Computed values

GaN, Co substituting for Ga, charge 0, spin 2, about Cs symmetry, nucleus: Ga with 4 N at 1.94 to 1.96 Å, 3.18 Å from the atom with the most spin
functional: r²SCAN on HSE06 geometries
⁶⁹Ga nuclear quadrupole coupling eQV_zz/h: 2.57 MHz
local spin population from Voronoi analysis: 0.009 electrons